Q: What does r2SCAN+U give for monoclinic Co$_2$MnSiO$_6$ [P2/c]?
A: The calculated density is 4.65 g/cm^3.

Q: What does r2SCAN+rVV10 give for triclinic WS$_4$ [P1]?
A: The calculated density is 4.43 g/cm^3, the signed distance to the hull of all other phases (positive above) is 27 meV atom⁻¹ and the cohesive energy of the solid is 4.66 eV/atom.

Task: estimate the DFT-r2SCAN result for L12 Mn$_3$Ir.
Answer: calculated density 10.66 g/cm^3, cohesive energy of the solid 4.57 eV/atom and electronic density of states at the Fermi level N(E$_F$) 0.374 per eV per atom
Experiment gives Mn3Ir (Pm-3m) a density of 11070 kg/m³ (L12 (AuCu3 type)).

Q: What does r2SCAN+rVV10 give for monoclinic MgGe$_2$Se$_5$ [C2]?
A: The calculated density is 4.74 g/cm^3, the signed distance to the hull of all other phases (positive above) is 30 meV atom⁻¹ and the cohesive energy of the solid is 3.50 eV/atom.

Task: estimate the DFT-r2SCAN result for tetragonal LiSrCuO$_2$ [P4$_1$22].
Answer: calculated density 4.68 g/cm^3, signed distance to the hull of all other phases (positive above) 110 meV atom⁻¹ and cohesive energy of the solid 4.46 eV/atom

Task: estimate the r2SCAN+rVV10 result for YbSiBr6 [P-3].
Answer: calculated density 3.94 g/cm^3, signed distance to the hull of all other phases (positive above) 52 meV atom⁻¹ and cohesive energy of the solid 3.35 eV/atom

Q: What does DFT-r2SCAN give for monoclinic Pd$_{10}$In$_7$ [Cm]?
A: The calculated density is 10.46 g/cm^3, the signed distance to the hull of all other phases (positive above) is 35 meV atom⁻¹, the cohesive energy of the solid is 3.95 eV/atom and the electronic density of states at the Fermi level N(E$_F$) is 0.36 per eV per atom.

Q: What does DFT-r2SCAN give for ReB2 [R-3m]?
A: The calculated density is 12.66 g/cm^3, the signed distance to the hull of all other phases (positive above) is 22 meV atom⁻¹, the cohesive energy of the solid is 7.08 eV/atom and the electronic density of states at the Fermi level N(E$_F$) is 0.17 per eV per atom.
In the lab, ReB2 (hexagonal, P63/mmc) shows a density of 12.68 g/cm³ (theoretical density).

Task: estimate the r2SCAN+rVV10 result for orthorhombic Y$_2$Te$_2$S [Pnma].
Answer: calculated density 5.72 g/cm^3, signed distance to the hull of all other phases (positive above) 81 meV atom⁻¹ and cohesive energy of the solid 5.21 eV/atom

Task: estimate the DFT-r2SCAN result for orthorhombic Mn$_3$FePd$_4$ [Cmmm].
Answer: calculated density 9.23 g/cm^3, signed distance to the hull of all other phases (positive above) 60 meV atom⁻¹, cohesive energy of the solid 4.24 eV/atom and electronic density of states at the Fermi level N(E$_F$) 0.24 per eV per atom

Task: estimate the r2SCAN+rVV10 result for hexagonal ScTi$_4$P$_5$ [P6$_3$/mmc].
Answer: calculated density 4.08 g/cm^3, signed distance to the hull of all other phases (positive above) 37 meV atom⁻¹, cohesive energy of the solid 5.53 eV/atom and electronic density of states at the Fermi level N(E$_F$) 0.30 per eV per atom

Task: estimate the r2SCAN+rVV10 result for orthorhombic PtAlCrSe$_4$ [Imma].
Answer: calculated density 6.50 g/cm^3, signed distance to the hull of all other phases (positive above) 169 meV atom⁻¹ and cohesive energy of the solid 4.11 eV/atom

Task: estimate the DFT-r2SCAN result for YNiZn4 [P-6m2].
Answer: calculated density 7.19 g/cm^3, signed distance to the hull of all other phases (positive above) 6 meV atom⁻¹, cohesive energy of the solid 2.82 eV/atom and electronic density of states at the Fermi level N(E$_F$) 0.51 per eV per atom

Q: What does DFT-r2SCAN give for orthorhombic niobium monofluoride (NbF) [Pmmn]?
A: The calculated density is 5.82 g/cm^3, the signed distance to the hull of all other phases (positive above) is 296 meV atom⁻¹, the cohesive energy of the solid is 5.47 eV/atom and the electronic density of states at the Fermi level N(E$_F$) is 0.52 per eV per atom.

Q: What does DFT-r2SCAN give for Ta4Si [P4/mbm]?
A: The calculated density is 14.71 g/cm^3, the signed distance to the hull of all other phases (positive above) is 101 meV atom⁻¹, the cohesive energy of the solid is 7.59 eV/atom and the electronic density of states at the Fermi level N(E$_F$) is 0.75 per eV per atom.

Task: estimate the DFT-r2SCAN result for cubic BaSrRuNbO$_6$ [F-43m].
Answer: calculated density 6.60 g/cm^3, signed distance to the hull of all other phases (positive above) 20 meV atom⁻¹, cohesive energy of the solid 6.04 eV/atom and electronic density of states at the Fermi level N(E$_F$) 0.33 per eV per atom

Task: estimate the DFT-r2SCAN result for tetragonal Ba$_2$CrMn$_3$P$_4$ [P4$_2$/mcm].
Answer: calculated density 4.85 g/cm^3, signed distance to the hull of all other phases (positive above) 11 meV atom⁻¹, cohesive energy of the solid 4.07 eV/atom and electronic density of states at the Fermi level N(E$_F$) 0.25 per eV per atom

Task: estimate the rev-vdW-DF2 result for orthorhombic sulfur (S) [P2$_1$2$_1$2].
Answer: calculated density 2.05 g/cm^3
Experimentally, S (S8 molecular solid, Fddd) has a density of 2.07 g/cm³ (298 K).

Task: estimate the r2SCAN+rVV10 result for trigonal GaNbWS$_5$ [P3].
Answer: calculated density 5.29 g/cm^3, signed distance to the hull of all other phases (positive above) 88 meV atom⁻¹, cohesive energy of the solid 5.13 eV/atom and electronic density of states at the Fermi level N(E$_F$) 0.19 per eV per atom

Q: What does DFT-r2SCAN give for orthorhombic Li$_2$B$_3$ON$_3$ [Pmm2]?
A: The calculated density is 3.04 g/cm^3, the signed distance to the hull of all other phases (positive above) is 400 meV atom⁻¹ and the cohesive energy of the solid is 5.51 eV/atom.

Task: estimate the DFT-r2SCAN result for monoclinic BaLaO$_2$ [Pm].
Answer: calculated density 5.66 g/cm^3, signed distance to the hull of all other phases (positive above) 46 meV atom⁻¹, cohesive energy of the solid 5.87 eV/atom and electronic density of states at the Fermi level N(E$_F$) 0.08 per eV per atom

Task: estimate the DFT-r2SCAN result for tetragonal Sn$_6$Ge [P4/mmm].
Answer: calculated density 6.85 g/cm^3, signed distance to the hull of all other phases (positive above) 240 meV atom⁻¹, cohesive energy of the solid 3.11 eV/atom and electronic density of states at the Fermi level N(E$_F$) 0.52 per eV per atom

Q: What does DFT-r2SCAN give for orthorhombic SrNbVO$_6$ [P2$_1$2$_1$2$_1$]?
A: The calculated density is 4.81 g/cm^3, the signed distance to the hull of all other phases (positive above) is 38 meV atom⁻¹ and the cohesive energy of the solid is 6.27 eV/atom.

Task: estimate the DFT-r2SCAN result for orthorhombic TiPt$_6$Cu$_5$ [Cmmm].
Answer: calculated density 15.49 g/cm^3, signed distance to the hull of all other phases (positive above) -2 meV atom⁻¹, cohesive energy of the solid 5.28 eV/atom and electronic density of states at the Fermi level N(E$_F$) 0.38 per eV per atom

Task: estimate the DFT-PBEsol result for orthorhombic barium rhodate (BaRhO$_3$) [Pnma].
Answer: calculated density 6.76 g/cm^3, signed distance to the hull of all other phases (positive above) -19 meV atom⁻¹ and electronic density of states at the Fermi level N(E$_F$) 0.62 per eV per atom

Task: estimate the DFT-r2SCAN result for orthorhombic Fe$_3$Pt$_5$ [Ibam].
Answer: calculated density 16.48 g/cm^3, signed distance to the hull of all other phases (positive above) 15 meV atom⁻¹, cohesive energy of the solid 5.60 eV/atom and electronic density of states at the Fermi level N(E$_F$) 0.52 per eV per atom

Q: What does r2SCAN+rVV10 give for orthorhombic Sr$_2$Au$_2$BiAs [Pmma]?
A: The calculated density is 8.78 g/cm^3, the signed distance to the hull of all other phases (positive above) is 18 meV atom⁻¹, the cohesive energy of the solid is 3.78 eV/atom and the electronic density of states at the Fermi level N(E$_F$) is 0.03 per eV per atom.

Q: What does DFT-r2SCAN give for hexagonal dysprosium orthoferrite (DyFeO$_3$) [P6$_3$cm]?
A: The calculated density is 7.12 g/cm^3 and the signed distance to the hull of all other phases (positive above) is 25 meV atom⁻¹.
When DyFeO3 (Pnma) is measured, the density is 7.816 g/cm³ (single crystal, X-ray density, X-ray diffraction).

Task: estimate the DFT-r2SCAN result for tetragonal MnPdBe [P4/mmm].
Answer: calculated density 7.62 g/cm^3, signed distance to the hull of all other phases (positive above) 73 meV atom⁻¹, cohesive energy of the solid 4.09 eV/atom and electronic density of states at the Fermi level N(E$_F$) 0.36 per eV per atom

Task: estimate the DFT-r2SCAN result for Li15PdTe8 [P42/mcm].
Answer: calculated density 3.69 g/cm^3, signed distance to the hull of all other phases (positive above) 59 meV atom⁻¹, cohesive energy of the solid 3.00 eV/atom and electronic density of states at the Fermi level N(E$_F$) 0.12 per eV per atom

Q: What does DFT-r2SCAN give for monoclinic iron orthosilicate (Fe$_2$SiO$_4$) [C2/m]?
A: The calculated density is 5.10 g/cm^3 and the cohesive energy of the solid is 5.30 eV/atom.
Experimentally, Fe2SiO4 (fayalite, Pnma) has a density of 4.34 g/cm³.

Task: estimate the r2SCAN+rVV10 result for Cu2Se3 [P-1].
Answer: calculated density 5.57 g/cm^3, signed distance to the hull of all other phases (positive above) 78 meV atom⁻¹, cohesive energy of the solid 3.36 eV/atom and electronic density of states at the Fermi level N(E$_F$) 0.48 per eV per atom